First-principles data

Within ωB97M-V//ωB97X-D3(BJ), anion bond dissociation (GeO⁻ → O + Ge⁻, gas phase) (remark: not checked against measurements) is found to have a dissociation energy at 0 K of 5.68 eV.